Computed values

Crystal; Symmetry; Functional; Result
CoMnP4O12; C2/c; r2SCAN+U; "electrons per atom (filled shells, Co 3d) 7.2; band centre from the valence band top (filled shells, Co 3d) -2.53 eV; electrons per atom (filled shells, Mn 3d) 5.1; band centre from the valence band top (filled shells, Mn 3d) -1.58 eV; electrons per atom (filled shells, P 3p) 1.1; band centre from the valence band top (filled shells, P 3p) -6.87 eV"
La2Ta3Si4; P21/c; r2SCAN; "electrons per atom (filled shells, Si 3p) 2.9; band centre from the Fermi level (filled shells, Si 3p) -3.03 eV"
C10H10F4N3NbO; Cc; r2SCAN+rVV10; "electrons per atom (filled shells, Nb 4d) 2.3; band centre from the valence band top (filled shells, Nb 4d) -5.19 eV; electrons per atom (filled shells, C 2p) 2.7; band centre from the valence band top (filled shells, C 2p) -5.18 eV; electrons per atom (filled shells, O 2p) 4.8; band centre from the valence band top (filled shells, O 2p) -2.97 eV"
LiBa2TcN4; P21/m; r2SCAN; "electrons per atom (filled shells, Ba 5p) 5.9; band centre from the valence band top (filled shells, Ba 5p) -11.63 eV; electrons per atom (filled shells, Tc 4d) 4.8; band centre from the valence band top (filled shells, Tc 4d) -3.90 eV; electrons per atom (filled shells, N 2p) 4.3; band centre from the valence band top (filled shells, N 2p) -1.84 eV"
FrTa(PO4)2; C2/m; r2SCAN; "electrons per atom (filled shells, Ta 5d) 2.3; band centre from the valence band top (filled shells, Ta 5d) -4.86 eV; electrons per atom (filled shells, P 3p) 1.1; band centre from the valence band top (filled shells, P 3p) -5.01 eV; electrons per atom (filled shells, O 2p) 5.0; band centre from the valence band top (filled shells, O 2p) -2.82 eV"
Ta5Mn; C2/m; r2SCAN; "electrons per atom (filled shells, Ta 5d) 4.0; band centre from the Fermi level (filled shells, Ta 5d) -1.98 eV; electrons per atom (filled shells, Mn 3d) 5.9; band centre from the Fermi level (filled shells, Mn 3d) -1.54 eV"
Zr6As2O; C2/m; r2SCAN; "electrons per atom (filled shells, O 2p) 4.8; band centre from the Fermi level (filled shells, O 2p) -7.09 eV"
CsYbAlTe3; Cmcm; r2SCAN+rVV10; "electrons per atom (filled shells, Cs 5p) 6.0; band centre from the Fermi level (filled shells, Cs 5p) -10.10 eV; electrons per atom (filled shells, Yb 5d) 1.6; electrons per atom (filled shells, Yb 4f) 13.8; band centre from the Fermi level (filled shells, Yb 4f) -0.14 eV; electrons per atom (filled shells, Al 3p) 1.8"
β-BaHf(PO4)2; -; r2SCAN; "electrons per atom (filled shells, O 2p) 5.1; band centre from the valence band top (filled shells, O 2p) -2.61 eV"
CaPdCuP2; I-4m2; r2SCAN; "electrons per atom (filled shells, Pd 4d) 9.3; band centre from the Fermi level (filled shells, Pd 4d) -3.90 eV; electrons per atom (filled shells, Cu 3d) 9.7; band centre from the Fermi level (filled shells, Cu 3d) -3.51 eV; electrons per atom (filled shells, P 3p) 4.1; band centre from the Fermi level (filled shells, P 3p) -4.60 eV"
C12H15ClN2OS; P-1; r2SCAN+rVV10; "electrons per atom (filled shells, N 2p) 3.7; band centre from the valence band top (filled shells, N 2p) -4.20 eV; electrons per atom (filled shells, S 3p) 4.0; band centre from the valence band top (filled shells, S 3p) -2.39 eV; electrons per atom (filled shells, Cl 3p) 5.1; band centre from the valence band top (filled shells, Cl 3p) -3.26 eV"
SbCl3F2; I-4; r2SCAN+rVV10; "electrons per atom (filled shells, F 2p) 5.6; band centre from the valence band top (filled shells, F 2p) -3.54 eV"
Ba2AsSe5; Cm; r2SCAN+rVV10; "electrons per atom (filled shells, Ba 5p) 6.0; band centre from the Fermi level (filled shells, Ba 5p) -13.44 eV; electrons per atom (filled shells, As 4s) 1.8; band centre from the Fermi level (filled shells, As 4s) -11.44 eV; electrons per atom (filled shells, As 4p) 3.0; electrons per atom (filled shells, Se 4p) 4.7"
LaIrAs2; Cmcm; r2SCAN; "electrons per atom (filled shells, As 4s) 1.6; band centre from the Fermi level (filled shells, As 4s) -11.70 eV; electrons per atom (filled shells, As 4p) 3.4; band centre from the Fermi level (filled shells, As 4p) -4.12 eV"
Li2CePaSe4; P2/m; r2SCAN; "electrons per atom (filled shells, Se 4p) 4.7; band centre from the Fermi level (filled shells, Se 4p) -3.78 eV"
Tl2PbNpI8; P2/m; r2SCAN+U; "electrons per atom (filled shells, Np 6d) 2.3; electrons per atom (filled shells, Np 5f) 3.9; band centre from the valence band top (filled shells, Np 5f) -1.97 eV; electrons per atom (filled shells, I 5p) 5.2; band centre from the valence band top (filled shells, I 5p) -1.63 eV"
Y2Sc3Se6; C2/m; r2SCAN; "electrons per atom (filled shells, Y 4d) 2.1; electrons per atom (filled shells, Sc 3d) 1.8; band centre from the Fermi level (filled shells, Sc 3d) -3.42 eV; electrons per atom (filled shells, Se 4p) 4.7; band centre from the Fermi level (filled shells, Se 4p) -4.57 eV"
La8CoMn7O24; Pm-3m; r2SCAN+U; "electrons per atom (filled shells, La 5d) 1.1; band centre from the Fermi level (filled shells, La 5d) -4.96 eV; electrons per atom (filled shells, La 4f) 0.2; band centre from the Fermi level (filled shells, La 4f) -3.95 eV; electrons per atom (filled shells, Co 3d) 7.3; band centre from the Fermi level (filled shells, Co 3d) -2.86 eV"
KMgAlSb2; C2/m; r2SCAN+rVV10; "electrons per atom (filled shells, K 3p) 6.0; band centre from the valence band top (filled shells, K 3p) -14.59 eV; electrons per atom (filled shells, Al 3p) 2.0; electrons per atom (filled shells, Sb 5s) 1.6; band centre from the valence band top (filled shells, Sb 5s) -8.85 eV; electrons per atom (filled shells, Sb 5p) 4.3"
BaTcF6; R-3; r2SCAN; "electrons per atom (filled shells, Ba 5p) 6.0; band centre from the valence band top (filled shells, Ba 5p) -10.78 eV; electrons per atom (filled shells, Tc 4d) 4.5; band centre from the valence band top (filled shells, Tc 4d) -3.24 eV; electrons per atom (filled shells, F 2p) 5.6; band centre from the valence band top (filled shells, F 2p) -4.01 eV"
SrRhIn2Al2; Pmma; r2SCAN; "electrons per atom (filled shells, Rh 4d) 8.5; band centre from the Fermi level (filled shells, Rh 4d) -2.91 eV; electrons per atom (filled shells, In 5s) 1.2; band centre from the Fermi level (filled shells, In 5s) -5.53 eV; electrons per atom (filled shells, In 5p) 2.3; band centre from the Fermi level (filled shells, In 5p) -2.48 eV"
C9H12O3S; P21; r2SCAN+rVV10; "electrons per atom (filled shells, S 3p) 3.8; band centre from the valence band top (filled shells, S 3p) -3.04 eV"
La3AgAl3Si2; P-62m; r2SCAN; "electrons per atom (filled shells, La 5d) 2.3; band centre from the Fermi level (filled shells, La 5d) -2.33 eV; electrons per atom (filled shells, La 4f) 0.2; band centre from the Fermi level (filled shells, La 4f) -1.70 eV; electrons per atom (filled shells, Ag 4d) 9.6; band centre from the Fermi level (filled shells, Ag 4d) -5.75 eV"
Ru2NbGa; P4/mmm; r2SCAN; "electrons per atom (filled shells, Ru 4d) 7.3; band centre from the Fermi level (filled shells, Ru 4d) -3.12 eV; electrons per atom (filled shells, Nb 4d) 3.9; band centre from the Fermi level (filled shells, Nb 4d) -3.72 eV; electrons per atom (filled shells, Ga 4s) 1.0; band centre from the Fermi level (filled shells, Ga 4s) -7.96 eV"